[MS2] SnGe (Fmmm): near-Fermi-level density of states (DOS, window half-width ≈ 0.4 eV) = 0.369 states/eV per atom
[PBEsol] Nb2CN (R-3m), neutral Nb vacancy, 28-atom cell: near-Fermi-level density of states (DOS, window half-width ≈ 0.4 eV) = 0.332 states/eV per atom
[PW91] Fe5Co2Pd3 (P4/mmm): near-Fermi-level density of states (DOS, window half-width ≈ 0.4 eV) = 0.804 states/eV per atom, spin polarization P close to the Fermi level = -64.53 %, maximum spin magnetic moment on a single atom = 3.107 Bohr magnetons
[PBE] Rb2IrF6 (P-3m1), neutral F monovacancy, 27-atom host supercell (remark: doubtful): near-Fermi-level density of states (DOS, window half-width ≈ 0.4 eV) = 0.415 states/eV per atom, spin polarization P close to the Fermi level = -61.58 %
[PBE+D3(BJ)] Hf2SSeTe2 (P3m1): near-Fermi-level density of states (DOS, window half-width ≈ 0.4 eV) = 0.206 states/eV per atom
[PBEsol] lautite (CuAsS) (Pnma), neutral Cu-on-S antisite, 24-atom cell: near-Fermi-level density of states (DOS, window half-width ≈ 0.4 eV) = 0.183 states/eV per atom
[PBE] SnSi2Ge3 (P3m1), As dopant on a Ge site (next to 1 Si and 3 Sn), 1 out of 12 (remark: doubtful): near-Fermi-level density of states (DOS, window half-width ≈ 0.4 eV) = 0.163 states/eV per atom
[rev-vdW-DF2] HfVMo2 (P2/m), Ta dopant on a vanadium site, 12.5% Ta-doped: near-Fermi-level density of states (DOS, window half-width ≈ 0.4 eV) = 1.018 states/eV per atom
[PBE] IrCu5Al6 (Pmmm): near-Fermi-level density of states (DOS, window half-width ≈ 0.4 eV) = 0.234 states/eV per atom
[optB88-vdW] Sn2SiGe3 (P3m1), In dopant on a Sn site (site 2 of 2), 1 out of 8: near-Fermi-level density of states (DOS, window half-width ≈ 0.4 eV) = 0.139 states/eV per atom
[optB88-vdW] Nb2SSe3 (P-6m2), neutral interstitial H atom, 36-atom host supercell (remark: doubtful): near-Fermi-level density of states (DOS, window half-width ≈ 0.4 eV) = 0.644 states/eV per atom
[r²SCAN] RuCoAl2 (P4/mmm), neutral Al-on-Ru antisite defect, 32-atom host supercell: near-Fermi-level density of states (DOS, window half-width ≈ 0.4 eV) = 0.401 states/eV per atom
[r²SCAN] Li2Mg (Cmcm): near-Fermi-level density of states (DOS, window half-width ≈ 0.4 eV) = 0.444 states/eV per atom
[revTPSS] Ni5AgIn6 (Pmmm): near-Fermi-level density of states (DOS, window half-width ≈ 0.4 eV) = 0.493 states/eV per atom
[rVV10] Ga2AsI (Cm): near-Fermi-level density of states (DOS, window half-width ≈ 0.4 eV) = 0.188 states/eV per atom
[r2SCAN+SOC] ZrVN2 (P-3m1), neutral interstitial C atom, 36-atom supercell, -4.5% in-plane biaxial strain, (0001)-oriented in the ordered crystal's frame: near-Fermi-level density of states (DOS, window half-width ≈ 0.4 eV) = 0.474 states/eV per atom